Simulation summary

## beta-Ga2O3 [C2/m], Zn on Ga's site next to Zr on Ga's site, charge +1, spin 1/2, on the Ga site with 4 O at a mean 1.84 Å and the Ga site with 6 O at a mean 2.00 Å, about C1 symmetry, nucleus: O with 2 Ga at 1.90 to 2.02 Å and 1 Zn at 1.98 Å, with the most spin
hybrid DFT (HSE06) results
¹⁷O hyperfine coupling (A_xx + A_yy + A_zz)/3: -72.4 MHz
¹⁷O dipolar hyperfine coupling T (A∥ = a_iso + 2T): -109 MHz
¹⁷O quadrupolar coupling constant C_Q: -9.28 MHz
quadrupole asymmetry parameter: 0.34
net spin within the atom's Voronoi cell: 0.694 electrons
s-orbital spin population in the atom's PAW sphere: 0.014 electrons

## intermediate of the gas-phase silylation Rh(hfac)(CO)2 + SiH2Cl2 → Rh(SiHCl2)(CO)2 + Hhfac, singlet, whose only reacting bonds are the old Rh-O and the new Rh-Si; Hhfac: hexafluoroacetylacetone (enol), hfac: hexafluoroacetylacetonate
ωB97X-D3(BJ) results
r(H–O) for the bond made in the reaction: 2.56 Å
hydrogen-oxygen bond order from Mayer analysis for the bond that the reaction forms: 0.00

## amorphous phase of In-Ga-Zn-O with 1:3:6 cation stoichiometry, Zn atom (with a share of the trapped electrons; neighbours O at 1.94, 1.94 and 2.37 Å; nearest metal Ga at 2.36 Å; 1.82 Å from the defect) at an O vacancy with one H 4.0 Å away (charge -1; as H on metal; the missing O was bonded to 2 Ga and 2 Zn; the metals nearest to the vacant site are Ga at 1.3 Å, Zn at 1.8 Å, Zn at 2.0 Å, Zn at 3.1 Å and Ga at 3.6 Å)
LAK ΔSCF on r2SCAN geometries results
remark: not checked against measurements; a learned potential made the glass; metals trap two of the electrons, and in HSE06 such forms are almost never as stable as charge +1; includes a lasting rearrangement of the glass; without the cell's charged background, about 0.2 eV higher per unit of positive charge
Zn 2p XPS binding energy shift vs. the mean over Zn atoms in the defect-free film: 0.32 eV

## cubic Sc2O3 [Ia-3], interstitial H next to interstitial H, charge 0, C1 symmetry, atom: the other of the defect's two H, with 1 H and 3 Sc as neighbours
DFT (r2SCAN) results
remark: the structure may be metastable in r2SCAN
largest principal self-force constant with all other atoms frozen: 34.2 eV/Å²
on-site force constant along the intermediate principal axis (all other atoms fixed): 3.76 eV/Å²
on-site IFC (softest axis, other atoms fixed): 1.82 eV/Å²
harmonic zero-point energy difference (H minus D): 73 meV

## SiH₃CH₃_ad on the Si termination of tetragonal MoSi₂(112) already bearing I adatoms at an areal density of 5.6 nm⁻², 1.24 nm² surface supercell
rev-vdW-DF2 results
remark: this method missed its lab check on clean surfaces; the surface itself rearranges; the search may have missed a lower arrangement of the layer
adsorption energy E_ads (negative = bound): -0.28 eV
ΔE_ads relative to the clean surface (positive = weaker adsorption): 0.03 eV

## the aqueous cleavage of the Hf-O bond of Hf(OH)3-OZr(OH)3 (a cluster model of doped or mixed HfO2) by HF with H3O⁺, 3 further explicit waters, etchant at 1 mol/L, its parts already together, a path on which the metal first binds the new group
PBE0-D3(BJ)/SMD//B3LYP-D4 results
remark: this method missed its lab check; includes the metal's uptake of water; the metal may hold too few waters; forms with a further bridge, which can be much lower, were left out
relative Gibbs energy of the pre-reactive complex (25 °C, separated reactants as zero): -124.1 kJ/mol
Gibbs free energy change from the isolated reactants to the second transition state (involving 2 H transfers) at 25 °C: -118.7 kJ/mol

## ordered Hf₀.₅Zr₀.₅O₂ [Pc, #7], Ga–vacancy defect pair (Ga_{Hf}–Va_{O}), polar orthorhombic phase, Hf and Zr in alternate (001) planes, charge -2, spin 1/2, on the O site with 2 Hf and 1 Zr at a mean 2.11 Å, about C1 symmetry, nucleus: Zr with 7 O at 2.05 to 2.30 Å, with the most spin
DD-PBE0 on HSE06 geometries results
remark: hardly checked against measurements for such a metal; much of the isotropic part may be the PAW potential's error; the isotropic part is numerically unsure by about 3 MHz; the orbital term is left out, and may be large; the isotropic part lacks core polarization
isotropic ⁹¹Zr HFCC: 36.9 MHz

## clean GaN(10-10) surface, ordered monolayer of the thiol C6HF5S (R-SH → RS* + H*, R = pentafluorophenyl, H* on a surface anion), Γ = 2.43 molecules nm⁻², 2/cell
rev-vdW-DF2 results
remark: this kind of calculation missed its lab check; such tilts were far too large
mean chain tilt from the substrate normal: 65 degrees

## amorphous SiO2 with 4.1 OH per nm², band of the bend of OH bonded to Si (mixed with the Si-O stretch of OH bonded to Si; the higher in wavenumber of 2 such; one mode per cell) at the reacting site before the step O-H* + O-SiCl3* → (O)2SiCl2* + HCl (earlier: SiCl4 binds at O-H and loses Cl as HCl), 1.5 nm² cell
DFT-PBEsol results
remark: such values missed their lab check in r2SCAN+rVV10; one small patch, and a learned potential made the glass
harmonic frequency: 1049 cm-1

## monolayer of WS2, one impact of a neutral 15 eV Ar atom, incident along the normal, aimed at a point 0.1 Å from the middle of the widest gap between the top atoms, on a line that passes 1.73 Å from S at the top and 1.87 Å from S at the top, slab at 0 K, depths below the host's highest atom, negative above it
r2SCAN molecular dynamics results
remark: one trajectory, not a mean
kinetic energy of the substrate at t = 1.3 fs: 0.00 eV
kinetic energy of the substrate at t = 8.9 fs: 0.00 eV
kinetic energy of the substrate at t = 16.7 fs: 0.02 eV
kinetic energy of the substrate at t = 25 fs: 0.29 eV
kinetic energy of the substrate at t = 33.3 fs: 1.54 eV
kinetic energy of the substrate at t = 39.1 fs: 2.45 eV

## clean NiAl(110), surface Al atom (bonded to 6 Ni and 2 Al, and to Cl of the adsorbate; 0.1 Å above the adsorbate-free surface's top heavy atom; one of 4 alike) beside intact adsorbed NbCl5, at a coverage of 1.08/nm²
RPBE ΔSCF on r2SCAN+rVV10 geometries results
remark: its lab check passed, but had no case like this; its calibration, in a metal, may not carry over
Al 2p3/2 core-level binding energy (CLBE, Fermi-level reference, aligned to one measured peak): 72.86 eV

## amorphous phase of In-Ga-Zn-O with 1:3:2 cation stoichiometry, Zn atom (bonded to 5 O at 1.95 to 2.33 Å), defect-free, melt-quenched sample 6
DFT (r2SCAN) results
remark: such values missed their lab check; a learned potential made the glass
⁶⁷Zn quadrupolar coupling constant C_Q: 21.1 MHz
η (EFG): 0.52

## amorphous Ta₂O₅ surface with OH at an areal density of 4.7 nm⁻², Si atom (in C5H16NSi, which has no bond to the surface; bonded to 3 C and N) of reacted SiMe3(NMe2) (turned into C5H16NSi (with H from the slab, with no bond to the surface)), at a coverage of 0.79/nm²
r2SCAN on r2SCAN+rVV10 geometries results
remark: one small patch, and a learned potential made the glass; the surface is metastable, as it has a lower form; other products may be lower
Bader charge on Si in the ground state: 2.83 e
final-state Bader charge of Si, including the core-hole charge: 1.99 e
adsorbate Bader electron gain in the core-hole state (overstates charge transfer): 0.07

## amorphous oxide of Ga and Zn in the atomic ratio 1:2, O atom (bonded to 1 Ga and 2 Zn; 3.65 Å from the defect) at an O vacancy holding one H (charge +1; as H on metal; the missing O was bonded to 1 Ga and 2 Zn; nearest metals Ga at 1.8 Å, Zn at 1.9 Å, Zn at 2.6 Å, Zn at 3.4 Å and Ga at 3.4 Å)
DFT (r2SCAN) results
remark: such values missed their lab check; a learned potential made the glass
¹⁷O C_Q: 5.12 MHz
η (EFG): 0.42

## zincblende zinc monoselenide, Cl–Li defect pair (Cl_{Se}–Li_{Zn}), charge 0, C3v symmetry, atom: the defect's Li, with 1 Cl and 3 Se as neighbours
DFT (r2SCAN) results
largest principal self-force constant with all other atoms frozen: 3.35 eV/Å²
on-site force constant along the intermediate principal axis (all other atoms fixed): 3.33 eV/Å²
on-site IFC (softest axis, other atoms fixed): 2.43 eV/Å²

## rutile GeO2 [P42/mnm], Al on Ge's site next to a vacancy of O, in its lowest form at each charge
DD-r2SCAN results
remark: not checked against measurements
minimum principal component of the elastic dipole tensor, charge state -1, Fermi level at the valence band maximum (positive for expansion): -8.1 eV
median eigenvalue of P_ij for q = -1 and E_F = E_v (positive = lattice expansion): 0.8 eV
largest eigenvalue of the defect force-dipole tensor at charge -1, with the Fermi level at the valence band edge (positive when the defect expands the lattice): 8.0 eV

## aminated monoclinic HfO2(001), with 3.8 bridging NH2 and 3.8 bridging OH per nm², then modified (NH2 replaced by Cl: 0.9 per nm²), recoil ejection of HfCl from the surface, T = 0 K, supercell area 1.06 nm², outward normal recoil of the whole HfCl species, with its Hf atom 2.54 Å deeper than the topmost atom and 5 Hf–O bonds to the surface
RPBE on r2SCAN geometries results
remark: not checked against measurements
frozen-geometry removal energy E_rem of neutral HfCl: 17.97 eV

## Au_5/InP(110) (clean surface), unreacted with the surface
r2SCAN+rVV10 results
remark: this method missed its lab check; may include a change of the surface itself; rests on an intact structure that is metastable against reacting with the surface; the flat form isn't level
relative energy of the upright or heaped isomer with respect to the flat-lying isomer: 0.74 eV

## Si₃N₄/Si(111), N atom (bonded to 1 H at 1.04 Å and 3 Si at 1.79 to 1.90 Å; 5.2 Å from the defect's centre; 1.6 Å into the amorphous Si3N4 from the interface) at an N vacancy (charge +1; 1.2 Å into the amorphous Si3N4 from the interface) in a stack
r2SCAN ΔSCF on HSE06 geometries results
remark: atoms' shifts narrowly missed their lab check; one small model of the interface; atoms move off their sites
N 1s CLS vs. the same atom with the defect absent: 1.96 eV

## hydroxylated α-Al₂O₃(0001) termination with 15.3 μ-OH/nm², Si atom (in a molecule with no bond to the surface; bonded to N and 3 C; one of 2 alike) of intact adsorbed SiMe3(NHSiMe3), at a coverage of 0.73/nm²
HSE06 ΔSCF on r2SCAN+rVV10 geometries results
remark: its lab check passed, but had no case like this
E_B(Si 2p3/2) (adsorbate-free surface E_vac = 0, calibrated to one experimental line): 104.95 eV

## gaseous Cu(NH2)2I
ωB97X-D3(BJ) results
remark: spin-contaminated
electric dipole moment: 1.75 D

## ordered Ga₀.₇₅Al₀.₂₅P [P-43m, #215], As substitutional on Ga, ordered alloy, under the most favorable growth conditions for the defect, Δμ_As = 0 eV and Δμ_Ga = -1.05 eV relative to the elemental phases
r2SCAN with HSE06 band edges results
remark: the defect may not keep this charge in a larger cell; not checked against measurements
ΔE_f(q = -1) with the Fermi energy at the VBM: 4.19 eV

## the aqueous cleavage of the Si-Sn bond of SiH2(OH)-SnH3 (a cluster model of SiGeSn) by HF2⁻, 3 further explicit waters, etchant at 1 mol/L, associative path
ωB97M-V/C-PCM//B3LYP-D4 results
remark: this method missed its lab check; in ωB97M-V/SMD it lies below a neighboring minimum, so is no barrier from that side
G(TS2) − G(separated reactants) for the Si–Sn bond-breaking step at 25 °C: 16.4 kJ/mol
G_rel of the 4th TS (H transfer, 25 °C, zero at separated reactants): -14.9 kJ/mol

## initially bare Mo(100), then modified (added N: 15.2 per nm²), recoil ejection of N from the surface, kick along the outward normal to the N atom, which has 3 N-Mo bonds to the surface and is outermost, 0.79 nm² cell at 0 K
r2SCAN molecular dynamics results
remark: this method missed its lab check on differences between elements' cohesive energies
threshold recoil energy E_th: 8.08 eV
threshold recoil energy divided by the unrelaxed removal energy: 1.04

## amorphous-phase GeSe, reaction Ge-Ge + HF → Ge-F + H-Ge of one molecule with one Ge-Ge bond, at one 2.62 Å bond picked for a low transition state, with the attacked Ge bonded to 2 Se and 2 Ge, and the leaving Ge to 1 Se and 2 Ge at angles of 81° and 101° to the bond, at the transition state
r2SCAN+rVV10 results
remark: a learned potential made the glass; other bonds change too
net Bader charge of the germanium atom under attack: 0.66 e
q_Bader(leaving Ge): 0.43 e
atoms-in-molecules (AIM) net charge of the molecule's fluorine: -0.74 e
Bader effective charge of the H atom that undergoes transfer: 0.20 e

## carborundum (SiC) [F-43m, #216], O_C substitutional defect at a 30° Shockley partial with C core, Burgers vector 1/6⟨112⟩, line along ⟨110⟩, glide plane (111), core structure: glide set, with its core atoms paired along the line, one defect per 12.3 Å of line
HSE06 on r2SCAN geometries results
remark: the same calculation in r2SCAN missed its lab check in Si
segregation energy from the bulk (charge state +2) to the dislocation core (charge state +1), Fermi level at mid-gap, sign chosen so that positive means attraction: 2.60 eV
defect–dislocation binding energy for q = +1, positive for attraction: 3.37 eV
defect–dislocation binding energy for q = 0, positive for attraction: 4.20 eV

## amorphous oxide of Ga and Zn in the atomic ratio 1:5, Zn atom (bonded to 4 O; 3.33 Å from the defect) at an O vacancy holding one H (charge -1; as H on metal; the missing O was bonded to 1 Ga and 3 Zn; nearest metals Zn at 1.6 Å, Zn at 2.2 Å, Zn at 2.2 Å, Ga at 2.3 Å and Zn at 3.3 Å)
DFT (r2SCAN) results
remark: such values missed their lab check; a learned potential made the glass; it may ionize in a larger cell; metals trap two of the electrons, and in HSE06 such forms are almost never as stable as charge +1
⁶⁷Zn quadrupolar coupling constant C_Q: 25.8 MHz
η (EFG): 0.61

## the gas-phase reaction Cd(NEtMe)2 → Cd(NEtMe) + NEtMe
CCSD(T)//PBE0-D3(BJ) results
remark: not checked against measurements; the program warned about an electronic state
bond-breaking enthalpy at 298 K: 227.6 kJ/mol

## B at the Σ17 (530)[001] symmetric tilt grain boundary in bcc W, interstitial, 3.42 solute atoms per nm²
LAK + Landauer transport results
remark: the same calculation in r2SCAN missed its lab check on pure metals' clean boundaries; the solute changed the boundary's structure; the functionals differ widely on the added resistance; may not be converged
Δγ_GB (specific resistance change from the clean GB): -0.19 fΩ m²
ASR (area-specific resistance): 1.58 fΩ m²
mean probability of electron backscattering at the interface: 53.7 %
Landauer conductance per unit area: 0.3397 ×10¹⁵ S/m²

## gaseous InO(OH), name: hydroxooxoindium
binary-encounter-Bethe (BEB) theory on G0W0 levels//ωB97X-D3(BJ) results
remark: not checked against measurements
electron energy at the peak of the ionisation cross section: 90 eV

## Al(CH₃)₂Cl* → Al(CH₃)₂* + Cl* on D0₂₃-ZrAl₃(110), Al-terminated
RPBE//rev-vdW-DF2 results
remark: this method puts whole depositions too far uphill
energy change of the surface reaction, each species adsorbed on its own: -0.06 eV

## Si(111) with a full layer of Cl, one on each top Si atom, etch step Cl(g) → Cl (on the site's own Si), with the surface's Si-Si and Si-Si (the named bond) parted, and Si-Cl formed (the first reaction of Cl• near the Si-Si back bond of (*Si)2SiCl2; once the site has reacted with 1 Cl2), surface unit cell of 1.15 nm²
transition-state theory on HSE06-D3(BJ)//r2SCAN+rVV10 results
remark: this method missed its lab check on barriers; an adsorbed atom starts beneath the surface; another bond may react more easily; includes the strain of a crowded layer; semilocal DFT tends to lower or remove radicals' barriers; without the halogen atom's spin-orbit coupling
log10 of the pseudo-first-order rate constant in s⁻¹ per free site, from the gas at 1 Torr and 25 °C: 1.4
log10 of the pseudo-first-order rate constant in s⁻¹ per free site, from the gas at 1 Torr and 250 °C: 2.6
log10 of the pseudo-first-order rate constant in s⁻¹ per free site, from the gas at 1 Torr and 600 °C: 3.2